HISS predicts that AgCuBr₆ (R3̄) (remark: doubtful: a missing or small moment may come from starting with too little spin, or none) has a computed E_g of 0.00 eV.

MACE-MPA-0+D3(BJ) (machine-learned potential) predicts that Sc2SiGeSe6 (R3) (-3% biaxial strain in the (0001) plane) has an energy relative to the unstrained structure of 16.14 meV/atom and an average in-plane stress (tensile positive) of -3.853 GPa.

HSE06 hybrid DFT gives CaCd₂Zn₂Te₅ (R3m) an a-axis length of 4.552 Å, a cell length c of 57.36 Å, a density of 5.002 g/cc, an average distance from each atom to its closest neighbor of 2.756 Å, a smallest first-neighbour distance of calcium of 2.973 Å and a longest Ca–X distance (X = first-shell neighbor) of 3.113 Å.

r2SCAN meta-GGA predicts that KBrI₂ (P6₃/mmc) (remark: doubtful) has a reciprocal of the direction-averaged inverse hole effective mass of 1.773 m₀.